Simulation summary

| Formula | Symmetry | System | Functional | Remark | E$_f$ [eV per atom] | observed |
|---|---|---|---|---|---|---|
| BaSbO2Cl | Cmcm | - | r2SCAN+D3(BJ) | - | -2.38 | - |
| MnAl2O4 spinel | Fd-3m | - | HSE | not the ground state; doubtful: two programs disagree under PBEsol | -2.88 | formation enthalpy = -2100.4 kJ/mol (cubic, 298 K) |
| ordered Cd$_2$Zr$_{0.5}$Ti$_{0.5}$O$_4$ | #17 | - | GGA-PBEsol | - | -2.03 | - |
| YTiCu3Pd3 | Pm | - | SevenNet-l3i5 (machine-learned potential) | - | -0.46 | - |
| ZnBi$_2$F$_{12}$ (zinc bismuth fluoride) | #2 | nanosheet, 1 layer thick | rVV10 | - | -1.97 | - |
| BaRu$_2$O$_6$ (barium ruthenium oxide) | #55 | - | mBEEF | doubtful: it includes the strain energy of another functional's geometry | -1.59 | - |
| intermetallic Ta$_2$NbW$_3$ | #65 | - | MACE-MPA-0 (machine-learned potential) | - | -0.09 | - |
| intermetallic Ca$_2$Ir$_2$Ga | #71 | - | OFR2 | doubtful: it includes the strain energy of another functional's geometry | -0.59 | - |